With DFT-HSE06, we obtain for cubic As1 Cu2 (#225) (fixed Rh2As cell) (remark: without LO-TO splitting) a highest phonon wavenumber at q = 0 (without LO–TO splitting) of 209 cm^-1. With SOGGA11, we obtain for cubic Cu1 N1 V3 (#221) a bulk modulus K of 203 GPa. With DFT-r2SCAN, we obtain for tetragonal Pt2 Sr1 Ta2 (#139) a calculated energy gap of 0.00 eV. Calculations on pyrite-type SnO2 (Pa-3) (+2.25% shear strain between [110] and [001]) with DFT-HSE06 yield a calculated energy gap of 2.64 eV. Measurements on unstrained SnO2 (P42/mnm) find a band gap of 3.62 eV (300 K). With PET-OMat-S (machine-learned potential), we obtain for ZrTiPd2Si2 (P-4m2) a maximum zone-centre vibrational frequency of the computational cell of 323.2 cm^-1. Calculations on rhombohedral As1 Ba1 I1 Sr1 (#160) (-0.8% (11-20) biaxial strain) with vdW-DF2 yield a volume of 41.2 Å^3/atom. Calculations on rhombohedral Bi2 Ca1 O6 Pd1 (#146) (fixed SrPdBi2O6 cell) with BEEF-vdW yield a calculated energy gap of 0.92 eV. Calculations on rhombohedral F6 Rb1 Rh1 (#166) with DFT-PBEsol yield a c13 of 6.70 GPa, a c33 of 29.63 GPa, a c44 of 3.77 GPa, a maximum local spin moment of 1.031 Bohr magnetons, a ν (Hill average) of 0.316 and a v_L (polycrystal) of 2.484 km/s.